Calculated properties

As measured, Bi2O3 (P21/c) has a band gap of 2.8 eV (α, monoclinic). r²SCAN gives alpha-Bi2O3 (space group P21/c, monoclinic) a theoretical E_gap of 2.76 eV.

HSE predicts that a random alloy of Y1.5In4.5WO12 (space group R-3) has a theoretical E_gap of 3.99 eV.

HSE gives a random alloy of ZrS1.744O0.256 (space group P-3m1) a theoretical E_gap of 1.94 eV.

r²SCAN predicts that Ba3Sc4O9 (space group R-3m, rhombohedral) has a theoretical E_gap of 3.97 eV.